[rev-vdW-DF2] CHCO* dissociation to CHC* + O* at the (100) surface of rhodium: r(C···O) of the scissile bond in the transition structure = 1.85 Å, absolute value of the transition-state imaginary frequency, frozen slab = 520 cm^-1, net atomic Bader charges summed over the adsorbate in the transition state = -0.92 e, ZPE correction to Ea,fwd = -0.05 eV